crystal; space group; system; method; remark; result; measured
Cu₂AgMg; -; (100)-oriented film, about 10 Å thick ({110} on the underlying tetragonal axes), with Au for the outermost Ag; HSE06 hybrid DFT; -; computed energy band gap 0.00 eV; -
MgRa₂F₆; I4/mmm, no. 139; (100) face, 4.1 Å film; HSE12; -; electron affinity χ 1.32 eV; -
WNbHf₂C₄; P1̄, no. 2; -; r2SCAN meta-GGA; -; density of states N(E) averaged over approximately EF ± 0.4 eV 0.305 states/eV per atom; -
cubic potassium hexafluoromanganate; -; -; r2SCAN meta-GGA; -; lattice constant a 8.118 angstrom; a = 8.28 Å (cubic, K2PtCl6 type, X-ray diffraction)
Mo₅Ta₃; I4mm, no. 107; (100) face, 9.0 Å film; EAM (force field); -; E_surf 2.14 J/m²; -
GaBaGeH; P3m1, no. 156; neutral gallium vacancy, 36-atom cell, from the pure elements; GGA-PBEsol; -; energy of formation 2.93 eV; -
Si₃GeC₂; Cmc2₁, no. 36; -; r2SCAN meta-GGA; -; "orientationally averaged effective hole mass (harmonic average) 0.551 mₑ; shear modulus (VRH average) 129.8 GPa; Hill-averaged Young's modulus 306.3 GPa; energy relative to the composition-weighted average of SiC and SiGe in their P63mc forms 262.2 meV atom⁻¹; Poisson's ratio νH in the Hill approximation 0.180; empirical Vickers hardness estimate 19.60 GPa"; -
gadolinium disilicate (Gd₂Si₂O₇); P2₁/c, no. 14; (010) face, 16.5 Å film; r2SCAN meta-GGA; -; E_surf 1.12 J/m²; -
Cs₂H₄AsPO₈; C2, no. 5; -; r2SCAN meta-GGA; -; conduction-band effective mass 0.56 mₑ; -
SnNb₃S₈; Cm, no. 8; -; r2SCAN+D3(BJ); doubtful: the average over energy may be far from the value at the Fermi level itself, and can even change the other way; density of states N(E) averaged over approximately EF ± 0.4 eV 0.584 states/eV per atom; -
In₅P₂As₃; I4̄m2, no. 119; (100) face, 4.2 Å film; r2SCAN+D4; -; IP 5.33 eV; -
TiWMoAl9; Fmm2; neutral Al vacancy (next to 8 Al, 2 Mo and 2 Ti), 36-atom cell; GGA-PBEsol; -; density of states N(E) averaged over approximately EF ± 0.4 eV 0.293 states/eV per atom; -